amorphous In-Ga-O with In:Ga = 1:5, In atom (with a share of the trapped electrons; neighbours O at 2.15, 2.21, 2.21 and 2.56 Å; nearest metal Ga at 2.59 Å; 3.85 Å from the defect) at an O vacancy holding one H (charge -1; as H on metal; the missing O was bonded to 3 Ga; nearest metals Ga at 1.8 Å, Ga at 1.9 Å, Ga at 2.2 Å, Ga at 3.3 Å and Ga at 3.9 Å); HSE06 on r2SCAN geometries (remark: such values missed their lab check, which had only other elements; a learned potential made the glass; metals trap two of the electrons, and in HSE06 such forms are almost never as stable as charge +1; the sign means little, as η is near 1); ¹¹⁵In NQCC (C_Q): 442 MHz; quadrupolar asymmetry: 0.93
Cl on As's site in free-standing monolayer arsenene (buckled honeycomb); rev-vdW-DF2 (remark: depends on the cell's size; the same atoms are lower as another defect; not checked against measurements); formation energy of the neutral defect relative to gas-phase Cl2 and solid As: 0.17 eV; formation energy when neutral (with As from the monolayer itself and the rest from the elements): 0.29 eV